Computed values

When Li at an interstitial site in BiSbTe$_3$ (space group P2/m) (atomically ordered alloy) is calculated with HSE06, the distance between Li and its nearest neighbor Te in the +1 charge state is 2.90 angstrom.